Computed values

Q: What does r2SCAN with HSE06 band edges give for the point defect Nb_Hf in monoclinic FHfKS2 [#11] (in the growth environment that most promotes this defect)?
A: The formation energy with Fermi level at valence band top (charge +1) is -0.79 eV, the formation energy with Fermi level at valence band top (charge 0) is 0.86 eV and the formation energy with Fermi level at valence band top (charge -1) is 3.33 eV.